Computed values

formula  space group  system  theory  remark  result
ordered NiGe0.5Si0.5  Pmc21  under uniaxial strain of -0.8% in the [100] direction  DFT (PBEsol)  doubtful: the k-mesh, or the interpolation on it, may be too coarse  mean density of states in a window of roughly ±0.2 eV centred on EF 0.287 states/eV per atom
V3GaN  Cmcm  -  DFT-LDA  -  mean density of states in a window of roughly ±0.2 eV centred on EF 0.825 states/eV per atom
ScRhSnAl4  P4/mmm  (100) plane strained biaxially by +1%  SOGGA  -  mean density of states in a window of roughly ±0.2 eV centred on EF 0.353 states/eV per atom; E(ε) − E(0) 2.425 meV per atom; mean biaxial stress (tension positive) 2.209 GPa
Li4Zn3  P6/mmm  -  DFT (PBEsol)  -  mean density of states in a window of roughly ±0.2 eV centred on EF 0.340 states/eV per atom; relative energy vs. the I4/mmm polymorph -42.34 meV per atom
La4Ir3Ge  Pmm2  at 3 GPa  DFT (PBEsol)  -  mean density of states in a window of roughly ±0.2 eV centred on EF 0.556 states/eV per atom
MnCo2Al5  I4/mmm  -  WC  -  mean density of states in a window of roughly ±0.2 eV centred on EF 0.417 states/eV per atom; spin polarization P close to the Fermi level 36.70 %; highest spin moment of any atom 2.150 μB
Zr3S2Se2Te2  P-3m1  -2% biaxial strain in the (0001) plane  BEEF-vdW  -  mean density of states in a window of roughly ±0.2 eV centred on EF 0.262 states/eV per atom; E(ε) − E(0) 8.329 meV per atom; mean biaxial stress (tension positive) -2.364 GPa
Sc2TiAs3  P-3m1  -  r2SCAN meta-GGA  -  mean density of states in a window of roughly ±0.2 eV centred on EF 0.403 states/eV per atom
ScAg5  C2/m  -  DFT (PBEsol)  -  mean density of states in a window of roughly ±0.2 eV centred on EF 0.457 states/eV per atom; polycrystalline shear modulus in the Voigt-Reuss-Hill approximation 33.85 GPa; VRH Young's modulus 92.09 GPa; Poisson's ratio (Voigt–Reuss–Hill average) 0.360; longitudinal sound speed in the polycrystalline material 4.066 km s⁻¹; transverse wave speed cT in a polycrystalline solid 1.900 km s⁻¹
Mo3Re5  P4/mmm  -  r2SCAN meta-GGA  -  mean density of states in a window of roughly ±0.2 eV centred on EF 0.825 states/eV per atom
Pt  R-3m  -2% biaxial strain in the (0001) plane  TM  -  mean density of states in a window of roughly ±0.2 eV centred on EF 1.524 states/eV per atom; mean Fermi speed 4.263 10⁵ m/s; E(ε) − E(0) 18.01 meV per atom; mean biaxial stress (tension positive) -10.68 GPa
Mg2Ta2Sc  I4/mmm  -  DFT-LDA  -  mean density of states in a window of roughly ±0.2 eV centred on EF 0.768 states/eV per atom
Zr2Sn  P4/nmm  -  DFT (PBEsol)  -  mean density of states in a window of roughly ±0.2 eV centred on EF 0.725 states/eV per atom; polycrystalline shear modulus in the Voigt-Reuss-Hill approximation 33.88 GPa; VRH Young's modulus 92.22 GPa; elastic stiffness constant C11 123.8 GPa; elastic stiffness constant C12 111.9 GPa; elastic stiffness constant C13 79.43 GPa
CrRu2  C2/m  (001) plane strained biaxially by +1.2%  rev-vdW-DF2  -  mean density of states in a window of roughly ±0.2 eV centred on EF 1.063 states/eV per atom
rock-salt VN  Fm-3m  at 16 GPa  GW (G₀W₀@PBEsol)  -  mean density of states in a window of roughly ±0.2 eV centred on EF 0.791 states/eV per atom; mean Fermi speed 4.618 10⁵ m/s
SrCu2O3  Cmmm  -  BEEF-vdW  -  mean density of states in a window of roughly ±0.2 eV centred on EF 0.344 states/eV per atom